crystal  space group  theory  result
Ba2MgSi  #129  DFT-r2SCAN  density 3.64 g/cc; E_coh 2.94 eV per atom
LuCdInSe3  Cmcm  r²SCAN+rVV10  density 6.65 g/cc; E_compound − E_competing phases 99 meV per atom; E_coh 3.91 eV per atom